Computed values

Calculations on AlAsGaP (010) in Cm (11.8-Å-thick slab) with PBE (remark: doubtful: it includes the strain energy of another functional's geometry) yield a surface energy of 0.72 J m⁻².
With PBEsol, we obtain for a neutral S-on-Se antisite (S_Se) (site 1 of 3) in Pb6SSe3Te2 in P3m1 (48 atoms/cell) a theoretical width of the largest electronic gap close to EF of 0.315 eV and a theoretical HOMO-LUMO energy gap ΔEHL of 0.315 eV.
With PBE, we obtain for Al2GaInO6 in Cm an atomic volume of 11.3 A^3/atom.
Calculations on the (0001) surface of alpha-quartz GeO2 in P3221 (7.6 Å film) with PBE+D3(BJ) yield an ionization potential (IP) of 8.20 eV.